First-principles data

compound & space group & functional & calculated energy band gap [eV] \\
\hline
W11MoO36 & P1 & r²SCAN+rVV10 & 2.31 \\
AgBi$_3$Ta$_{12}$O$_{36}$ & P1 & hybrid DFT (HSE06) & 0.99 \\